Calculated properties

Task: estimate the PET-OMat-S (machine-learned potential) result for the (11-20) surface plane of AgNi in P-6m2, #187 (9.6 Å film).
Answer: γ_surf 1.0 J m⁻²

Task: estimate the EAM (force field) result for Ni3Co3Fe2 in Pmmm, #47.
Answer: shear modulus (VRH average) 60.42 GPa and Young's modulus (Voigt–Reuss–Hill average) 161.1 GPa

Q: What does HSE06 give for a sheet of TiCl3 (remark: doubtful)?
A: The calculated largest E_g near the Fermi energy is 2.567 eV.

Q: What does HSE06 give for In_{Si} in ZnSiO3 in Ibam, #72 (12.5% In)?
A: The calculated largest E_g near the Fermi energy is 4.033 eV, the calculated highest occupied to lowest unoccupied eigenvalue gap is 0.741 eV, the net spin magnetization integrated over the cell is 1 μ_B and the largest local spin magnetic moment μ_spin is 0.390 μ_B.

Task: estimate the vdW-DF-cx result for the (110) surface plane of Ni2PdCo2 in I4mm, #107 (7.1 Å film).
Answer: electronic DOS in a window of about ±0.2 eV centered on the Fermi energy 1.234 states/eV per atom, degree of spin polarisation around E_F -74.05 % and largest local spin magnetic moment μ_spin 1.897 μ_B

Task: estimate the r2SCAN result for the (0001) surface plane of gray antimony (Sb) (7.4 Å film).
Answer: γ_surf 0.2 J m⁻²

Q: What does rVV10 give for a (100) film of TiO2 (about 14 Å thick, with S for the outermost O)?
A: The ionization potential is 6.4 eV.

Q: What does r2SCAN give for TiZrSrBaO6 in F-43m, #216?
A: The cell volume per atom is 13 Å³ per atom.